Simulation summary

| Formula | Symmetry | System | Functional | Surface energy per unit area [J/m2] |
|---|---|---|---|---|
| AuVO4 | C2/c | (11-1) surface | r²SCAN | 0.42 |
| GaS (gallium(II) sulfide) | P-62c, No. 190 | (0001)-oriented surface | r2SCAN+rVV10 | 0.10 |
| TeSe4(1 1 0) | Cc, No. 9 | - | r2SCAN+rVV10 | 0.19 |
| platinum silicide Pt5Si3 | Pbam, No. 55 | (1 3 0)-oriented surface | r²SCAN | 1.32 |
| MgHgSi2N4(1 1 0) | I-4, No. 82 | - | r²SCAN | 1.92 |
| silver bismuth telluride AgBi2Te4 | R-3m, No. 166 | (0001)-oriented surface | r2SCAN+rVV10 | 0.19 |
| BiZn2O2(PO4) | Pnma, No. 62 | (3 0 1)-oriented surface | r²SCAN | 0.76 |
| As4S5 | P21/m | (11-1) surface | r2SCAN+rVV10 | 0.18 |